Calculated properties

When CaIr8La3 (#160) is calculated with DFT-r2SCAN, the lightness (L*) is 86, the CIELAB a* is 1, the CIE 1976 b* coordinate is 9 and the CIELAB chroma C* is 9.

We ran DFT-r2SCAN on CrN (F-43m) and found that its lightness (L*) is 78, its CIELAB a* is 1, its CIE 1976 b* coordinate is -5 and its CIELAB chroma C* is 6.